Calculations on InAl2N3 (Cmc21) with GGA-PBEsol yield a mean electron effective mass of 0.25 m_e.
Calculations on F₇Rb₃V (P4/mbm) with PBE+U yield a largest spin moment on one atom of 0.980 μB.
With GGA-PBE, we obtain for Ti3VC2N2 (R-3m) (+1.6% uniaxial strain along [0001], other dimensions held) a density of states within about 0.2 eV of the Fermi level of 0.416 states/eV per atom, an energy relative to the unstrained cell of 3.784 meV/atom and a uniaxial stress, positive in tension of 7.990 GPa.
Calculations on Ag₂AuIr (Pmm2) with LDA yield a density of states within about 0.2 eV of the Fermi level of 0.740 states/eV per atom.
Calculations on BrP₂SrTa (Ima2) with GGA-PBEsol yield a formation energy of -0.87 eV/atom.
Calculations on GaIn₃S₂Se₂ (P3m1) (-1.5% (0001) biaxial strain) with HSE06@PBE yield a theoretical smallest direct gap of 1.550 eV.
With WC, we obtain for LiNaTe₂ (P3m1) (remark: doubtful) a density of states within about 0.2 eV of the Fermi level of 0.087 states/eV per atom.
Calculations on a two-dimensional crystal of AlS (at the lattice parameters of GaS) with GGA-PBEsol yield an electron affinity of 4.11 eV.